| Formula | Space group | System | Method | Remark | Result |
|---|---|---|---|---|---|
| hafnium niobium aluminum carbide Hf₃NbAl₂C₂ | P3m1 | Ge-on-Al substitution (Ge_Al) (next to 6 Al, 3 Hf and 3 Nb), 1 in 8 | HSE | - | average DOS within approximately ±0.4 eV of the Fermi level 0.235 states/eV per atom |
| Zr₆GeSb₂ | P6̄2m | - | GGA-PBEsol | - | volume per atom 21.3 Å3/atom |
| potassium sodium phosphide KNa₂P | Pmmn | (0 1 0) face, 6.4 Å film | HSE12 | doubtful: it includes the strain energy of another functional's geometry | E_surf 0.31 J m⁻² |
| scandium silver selenide Sc₅AgSe₈ | I4̄m2 | - | HSE | - | computed widest DOS gap near the Fermi level EF 2.069 eV; computed E_gap (HOMO-LUMO) 2.069 eV |
| Al3PAs2 | I-4m2 | (100) surface, 6.0 Å film | GGA-PBEsol | - | E_surf 0.92 J m⁻² |
| magnesium lanthanum iridium germanide MgLaIr₂Ge₂ | P3̄m1 | Zr-on-La substitution (Zr_La), 1 in 6 | r²SCAN | - | cell length a 4.314 Å; unit cell dimension c 6.921 Å; average distance from the dopant site to its 14 nearest neighbors 3.216 Å; volume change per atom -1.389 % |
| Ba₂MgAg₂ intermetallic | P4/mbm | - | GGA-PBEsol | - | average DOS within approximately ±0.4 eV of the Fermi level 0.743 states/eV per atom |
| Ti₆CoCu₅ intermetallic | Cmm2 | (0 1 0) face, 6.5 Å film | r²SCAN | - | work function Φ 4.25 eV |
| barium hafnium tin oxide Ba₃HfSn₂O₉ | P3̄m1 | Sr-on-Ba substitution (Sr_Ba) (site 2 of 2), 1 in 9 | GW (G0W0@PBE) | - | computed widest DOS gap near the Fermi level EF 4.190 eV; computed E_gap (HOMO-LUMO) 4.190 eV |
| cesium sodium antimonide CsNaSb | I4/mmm | (1 0 0) face, 5.5 Å film | r²SCAN | - | mean nearest-neighbour distance 3.288 Å; slab thickness between the outermost nuclei 6.627 Å; minimum interatomic distance 2.951 Å |
| Ga7N3Sb3As | P1 | - | r²SCAN | - | volume per atom 19.0 Å3/atom |
| Sr6PtBi2 | P-62m | (10-10) surface, 15.2 Å film | optPBE-vdW | doubtful: it includes the strain energy of another functional's geometry | E_surf 0.48 J m⁻² |